Calculated properties

crystal; space group; system; method; result
TlNb3O8; C2/m; (100) surface, against: water; band alignment (HSE06, as a correction to r2SCAN+rVV10); "HSE06 driving force for photocatalytic H₂ evolution at pH 7 0.88 eV; VBM offset below the O₂/H₂O redox level at pH 7 (HSE06) 1.20 eV; minimum HSE06 band-edge margin of the lowest-energy surface for straddling the water redox potentials at neutral pH 0.88 eV"
RaHfSe3; Pnma, orthorhombic; -; r²SCAN; heat of formation -1.89 eV/atom
PdPtHg2; Cmcm; (010) surface, slab: large; learned potential, on a structure that it relaxed and DFT didn't; "MLIP adsorption energy of H (MLIP-relaxed structure, no DFT relaxation) -0.29 eV; MLIP adsorption energy of S (MLIP-relaxed structure, no DFT relaxation) -0.56 eV; E_ads(H) − E_ads(S) from an MLIP (MLIP-relaxed structure, no DFT relaxation) 0.27 eV"
Sc2Ga4O9; P-3c1, trigonal; (11-20) surface plane; r²SCAN; valence band maximum below the vacuum level 6.20 eV
LiBeVO4; I-4, tetragonal; -; r2SCAN+U; "shear elastic modulus 43 GPa; tensile modulus 104 GPa"
wurtzstannite Cu2ZnSnS4; -; -; HSE; energy cost of the most favourable interchange of two atoms of different species 0.23 eV
NiBeZn; I4mm, tetragonal; -; r²SCAN; heat of formation -0.22 eV/atom
AcSCl; Pnma, orthorhombic; (100) surface plane; r2SCAN+rVV10; valence band maximum below the vacuum level 6.05 eV